{"compound": "Se1 Te1 W1", "system": "nanosheet, ε_biax = +4.8% in plane", "method": "rev-vdW-DF2", "remark": "doubtful", "IP [eV]": 5.35}